[HISS] C at the Si site near the SiO2/polar 4H-SiC interfaces, model no. 3, 4H-SiC(000-1)/SiO2, C face, interface 2, 1.6 Å inside the SiC, site coordination 4 C (remark: one site in one model; a metastable level in HSE06; includes a wider rearrangement of the stack; the same calculation in HSE06 missed its lab check): (-1/-2) charge transition level above the VBM of 4H-SiC = 3.40 eV